Simulation summary

HSE06 predicts that O vacancy in the vicinity of the a-SiO$_2$/a-Al$_2$O$_3$ interface (4.7 Å from interface 1 in a-SiO$_2$, coordinated by 2 Si) (remark: one site in one model; a metastable level; the carrier is trapped on other atoms nearby; its rebonding leaves an atom further out short of a bond; this method missed its lab check) has a (+2/+1) charge transition level above the VBM of amorphous Al$_2$O$_3$ of 3.25 eV, a trap level (+2/+1) below E$_C$ of a-Al$_2$O$_3$ of 2.18 eV, a trap level (+2/+1) below E$_C$ of a-SiO$_2$ of 3.70 eV, a (+1/0) charge transition level above the VBM of amorphous Al$_2$O$_3$ of 1.36 eV and a trap level (+1/0) below E$_C$ of a-Al$_2$O$_3$ of 4.08 eV.